bixbyite scandium sesquioxide, V_O-Al_Sc associate, C1-symmetric defect with net charge +2; HSE06 at r2SCAN's lattice (remark: the structure may be metastable in r2SCAN); average distance between the defect Al atom and 3 neighboring O atoms: 1.874 Å